First-principles data

[MACE-MPA-0 (machine-learned potential)] Li2ScO6Cl [R-3, No. 148] (remark: without LO-TO splitting): highest zone-center phonon = 613 cm⁻¹
[DFT (r2SCAN)] HgCd3Te4 [I-42m, No. 121] (remark: without LO-TO splitting): highest zone-center phonon = 150 cm⁻¹
[r2SCAN+rVV10] ScSnSbTe4 [R3m, No. 160], uniaxial [0001] strain of +1% (remark: without LO-TO splitting): highest zone-center phonon = 233 cm⁻¹
[MACE-MPA-0 (machine-learned potential)] Ba2IrZnO6 [Fm-3m, No. 225], P = 3 GPa (remark: not the ground state; without LO-TO splitting): highest zone-center phonon = 676 cm⁻¹